Simulation summary

Interstitial boron in palladium silicide Pd2Si in P-62m, no. 189 (P_B2H6 = P_H2 = 1 bar, solid solution only, compounds not considered) was studied in RPBE on rescaled r²SCAN geometries (remark: not checked against measurements), where its log10 of the solubility in B atoms per host atom (100 °C) equals -7.4.